Within hybrid DFT (HSE06), the (112̄0) surface plane of lonsdaleite Ge (8.0-Å-thick slab passivated with hydrogen) is found to have a VBM depth below vacuum of 5.06 eV.

The (110) surface plane of argutite (GeO₂) (t_film = 12.5 Å) was studied in DFT (r2SCAN), where its VBM depth below vacuum equals 8.27 eV.

The (100) surface plane of LaSbTe (P4/nmm) (t_film = 8.7 Å) was studied in DFT-PBEsol, where its VBM depth below vacuum equals 4.35 eV.

The (110) surface of chalcopyrite AgInS2 (I-42d) (8.4 Å film) was studied in DFT (LDA), where its VBM depth below vacuum equals 6.01 eV.

Within DFT-PBEsol, the (112̄0) surface plane of ordered Cd₀.₅Hg₀.₅Se (P3m1) (t_film = 6.5 Å) is found to have a VBM depth below vacuum of 5.67 eV.

A (10-10) film of CdSe (about 11 Å thick, with Te for the outermost Se) was studied in DFT-PBEsol, where its VBM depth below vacuum equals 5.07 eV.

Within DFT (LDA), the (001) surface plane of α-cristobalite O₂Si (t_film = 5.3 Å) is found to have a VBM depth below vacuum of 8.13 eV. When O2Si (amorphous) is measured, the ionisation energy is 9.4 eV.

The (100) surface plane of ordered Ga₀.₂Al₀.₈Sb (Imm2) (t_film = 8.7 Å) was studied in DFT (r2SCAN), where its VBM depth below vacuum equals 5.04 eV.

Within DFT (r2SCAN), the (112̄0) surface plane of ordered MgS₀.₅Se₀.₅ (R3m) (t_film = 6.1 Å) is found to have a VBM depth below vacuum of 6.22 eV.

The (010) surface of Cu2InAlO4 (C2/m) (7.5 Å film) was studied in DFT (LDA), where its VBM depth below vacuum equals 4.84 eV.

Within DFT-PBE, the (110) surface plane of AlN₃Sc₂ (I4/mmm) (t_film = 11.0 Å) is found to have a VBM depth below vacuum of 3.64 eV.

Within DFT-PBEsol, the (101) surface plane of Bi₂O₂S (I4/mmm) (t_film = 7.3 Å) is found to have a VBM depth below vacuum of 4.93 eV.

A nanosheet of Au₂S₄W (P4̄2m) (1-layer) was studied in HSE06@PBE, where its VBM depth below vacuum equals 5.47 eV.

Within DFT (LDA), a nanosheet of BiSbSnTe₄ (R3m) (2-layer) is found to have a VBM depth below vacuum of 5.05 eV.

The (112̄0) surface plane of CuPt-ordered Ga₀.₅Al₀.₅As (R3m) (t_film = 8.0 Å) was studied in MS2, where its VBM depth below vacuum equals 5.42 eV.

Within vdW-DF, the (100) surface plane of monoclinic AlGaO₃ (t_film = 5.9 Å) is found to have a VBM depth below vacuum of 7.04 eV.